DFT results

Within RPBE//rev-vdW-DF2, the reaction (CH3)2NNH2* → CH3N(CH2)NH2* + H* on Rh(111) precovered with 1.9 acac per nm² (1.57 nm² cell, acac: acetylacetonate) (remark: the barrier may be too high, as the path starts above the reactants' lowest state) is found to have an activation barrier from the adsorbed reactant of 0.95 eV.
the reaction Ir(MeCp)(chd)* → Ir(cyclo[C(CH2)CHCHCHCH])(chd)* + H* on Ir(211) precovered with 7.7 CO per nm² (1.82 nm² cell, chd: 1,3-cyclohexadiene) was studied in rev-vdW-DF2 (remark: this method missed its lab check on clean surfaces' barriers; an adsorbate's ring lies on the surface, and has nearly left its metal), where its activation barrier from the adsorbed reactant equals 0.49 eV.
MoO2Cl2* → MoOCl2* + O* on Mo(110) precovered with 3.6 CH3/nm² (A = 1.12 nm²) was studied in optB88-vdW//rev-vdW-DF2 (remark: the same calculation in rev-vdW-DF2 missed its lab check on clean surfaces' barriers), where its activation barrier from the adsorbed reactant equals 0.14 eV.
the reaction N2* → 2 N* on Al/Cu-terminated θ-CuAl2(101) was studied in optB88-vdW//rev-vdW-DF2 (remark: the same calculation in rev-vdW-DF2 missed its lab check), where its activation barrier from the adsorbed reactant equals 0.25 eV and its energy of the transition state relative to the gas-phase reactant equals 0.13 eV.
the reaction AlCpI2* → AlCpI* + I* on Al-terminated NiAl(100) was studied in optB88-vdW//rev-vdW-DF2 (remark: the same calculation in rev-vdW-DF2 missed its lab check; an adsorbate's ring lies on the surface, and has nearly left its metal), where its activation barrier from the adsorbed reactant equals 0.11 eV.
Hf(HCl)NCl* → HfNCl* + HCl* on Hf/N-terminated HfN(100) was studied in optB88-vdW//rev-vdW-DF2 (remark: the same calculation in rev-vdW-DF2 missed its lab check; freeing the products takes more than this barrier; a reactant or product has no intact minimum), where its activation barrier from the adsorbed reactant equals 0.25 eV.
breakdown of RuCl2(CO)3* into RuCl2(CO)2* and CO* on an Ru(0001) surface carrying a preadsorbed O layer of 7.9 atoms per nm² (A = 1.02 nm²) was studied in r²SCAN+rVV10//rev-vdW-DF2 (remark: the same calculation in rev-vdW-DF2 missed its lab check on clean surfaces' barriers), where its activation barrier from the adsorbed reactant equals 0.50 eV, its energy of the transition state relative to the gas-phase reactant equals -2.89 eV and its energy of the transition state less that on the clean surface, both relative to the gas equals 2.33 eV.
Within rev-vdW-DF2, the reaction RuCl(CO)3* → Ru(CO)3* + Cl* on Al/Ru-terminated RuAl(110) (remark: this method missed its lab check) is found to have an activation barrier from the adsorbed reactant of 0.43 eV.
conversion of adsorbed cyclic C(CH)CCCHCH into adsorbed CHC(C)CHCHC on Ni2Al3(10-11) with Al termination was studied in r²SCAN+rVV10//rev-vdW-DF2 (remark: the same calculation in rev-vdW-DF2 missed its lab check; the saddle has no imaginary mode on a rigid slab; the barrier may be too low, as DFT didn't follow the whole path), where its activation barrier from the adsorbed reactant equals 1.25 eV.
Within RPBE//rev-vdW-DF2, the reaction SiH2Cl2* → SiHCl2* + H* on Si-terminated CoSi2(111) precovered with 1.8 PF3 per nm² (1.12 nm² cell) (remark: the reactant is unbound in this method, so this means little) is found to have an activation barrier from the adsorbed reactant of 0.63 eV.